AuAg₄La₅ [No. 123] by r²SCAN => elastic constant (C11) 77.1 GPa, elastic constant (C12) 47.1 GPa, elastic constant (C13) 48.3 GPa, elastic constant (C33) 77.7 GPa, elastic constant (C44) 21.6 GPa, elastic constant (C66) 21.6 GPa
C9H11ClCuN6 [Pmn21] by r2SCAN+rVV10 => elastic constant (C11) 29.3 GPa, elastic constant (C12) 9.8 GPa, elastic constant (C13) 8.4 GPa, elastic constant (C22) 84.1 GPa, elastic constant (C23) 10.7 GPa, elastic constant (C33) 16.9 GPa
MgV4O8 [Cm] by r2SCAN+U => elastic constant (C46) 0.4 GPa
HgCdTe2 [Cm] by r2SCAN+rVV10 => elastic constant (C11) 64.9 GPa, elastic constant (C12) 30.6 GPa, elastic constant (C13) 34.5 GPa, elastic constant (C22) 60.6 GPa, elastic constant (C23) 34.9 GPa, elastic constant (C33) 57.9 GPa
InMgCa₂ [No. 63] by r²SCAN => elastic constant (C44) 32.8 GPa, elastic constant (C55) 13.4 GPa, elastic constant (C66) 18.9 GPa
Rh₇La₃P₂ [No. 65] by r²SCAN => elastic constant (C44) 46.3 GPa, elastic constant (C55) 71.3 GPa, elastic constant (C66) 56.5 GPa
CrMg₂O₄ [No. 15] by r2SCAN+U => elastic constant (C11) 227 GPa, elastic constant (C12) 132 GPa, elastic constant (C13) 134 GPa, elastic constant (C22) 232 GPa, elastic constant (C23) 130 GPa, elastic constant (C33) 232 GPa
GaYBa₂Te₅ [No. 36] by r2SCAN+rVV10 => elastic constant (C11) 72.1 GPa, elastic constant (C12) 18.4 GPa, elastic constant (C13) 26.7 GPa, elastic constant (C22) 43.2 GPa, elastic constant (C23) 24.2 GPa, elastic constant (C33) 45.6 GPa
Cu₂AgCl₆ [No. 2] by r2SCAN+rVV10 => elastic constant (C45) 1.0 GPa, elastic constant (C46) -3.5 GPa, elastic constant (C56) 1.1 GPa
Pt₂Ni₃Mn₂ [No. 12] by r²SCAN => elastic constant (C44) 116 GPa, elastic constant (C55) 73.3 GPa, elastic constant (C66) 108 GPa, elastic constant (C15) -22.2 GPa, elastic constant (C25) 0.2 GPa, elastic constant (C35) 33.1 GPa
Ga₅As₃Se₃ [No. 25] by r2SCAN+rVV10 => elastic constant (C11) 121 GPa, elastic constant (C12) 13.9 GPa, elastic constant (C13) 35.4 GPa, elastic constant (C22) 116 GPa, elastic constant (C23) 35.8 GPa, elastic constant (C33) 82.4 GPa
SnIr₂RhMg₂Y₃ [No. 38] by r²SCAN => elastic constant (C11) 131 GPa, elastic constant (C12) 90.3 GPa, elastic constant (C13) 81.7 GPa, elastic constant (C22) 139 GPa, elastic constant (C23) 79.0 GPa, elastic constant (C33) 145 GPa
CaNi5Al7 [Imm2] by r²SCAN => elastic constant (C44) 71.8 GPa, elastic constant (C55) 61.8 GPa, elastic constant (C66) 71.3 GPa
YMn2O5 [Pbam] by r2SCAN+U => elastic constant (C44) 99.8 GPa, elastic constant (C55) 85.6 GPa, elastic constant (C66) 81.2 GPa
Sc₃Se₃S [No. 214] by r²SCAN => elastic constant (C11) 137 GPa, elastic constant (C12) 26.3 GPa, elastic constant (C44) 37.8 GPa
Ca2Mn2C2N [C2/m] by r²SCAN => elastic constant (C44) 28.2 GPa, elastic constant (C55) 74.2 GPa, elastic constant (C66) 63.6 GPa, elastic constant (C15) -15.9 GPa, elastic constant (C25) 9.2 GPa, elastic constant (C35) 5.7 GPa
Ga₅PtSc [No. 123] by r²SCAN => elastic constant (C11) 172 GPa, elastic constant (C12) 42.6 GPa, elastic constant (C13) 76.6 GPa, elastic constant (C33) 165 GPa, elastic constant (C44) 29.5 GPa, elastic constant (C66) 28.5 GPa
TaIrTe4 [Cm] by r2SCAN+rVV10 => elastic constant (C11) 36.7 GPa, elastic constant (C12) 17.4 GPa, elastic constant (C13) 19.8 GPa, elastic constant (C22) 121 GPa, elastic constant (C23) 34.4 GPa, elastic constant (C33) 113 GPa
V₂O₃F₃ [No. 1] by r2SCAN+U => elastic constant (C24) 23.9 GPa, elastic constant (C25) 0.9 GPa, elastic constant (C26) -1.7 GPa, elastic constant (C34) -7.1 GPa, elastic constant (C35) 1.5 GPa, elastic constant (C36) 2.8 GPa
Li₂Ag₄P₆O₁₈·2H₂O [No. 2] by r²SCAN => elastic constant (C45) -4.8 GPa, elastic constant (C46) -2.0 GPa, elastic constant (C56) -2.5 GPa
3R-calcium disilicide [No. 166] by r²SCAN => elastic constant (C11) 141 GPa, elastic constant (C12) 39.1 GPa, elastic constant (C13) 25.3 GPa, elastic constant (C33) 141 GPa, elastic constant (C44) 47.4 GPa, elastic constant (C14) 4.2 GPa
AlInCa₃ [No. 63] by r²SCAN => elastic constant (C11) 64.4 GPa, elastic constant (C12) 25.2 GPa, elastic constant (C13) -0.1 GPa, elastic constant (C22) 37.3 GPa, elastic constant (C23) 25.9 GPa, elastic constant (C33) 65.0 GPa
Pd₂Hf₂Mg [No. 127] by r²SCAN => elastic constant (C11) 169 GPa, elastic constant (C12) 119 GPa, elastic constant (C13) 103 GPa, elastic constant (C33) 186 GPa, elastic constant (C44) 49.1 GPa, elastic constant (C66) 61.8 GPa
HfGe [No. 63] by r²SCAN => elastic constant (C11) 209 GPa, elastic constant (C12) 72.7 GPa, elastic constant (C13) 120 GPa, elastic constant (C22) 279 GPa, elastic constant (C23) 77.8 GPa, elastic constant (C33) 197 GPa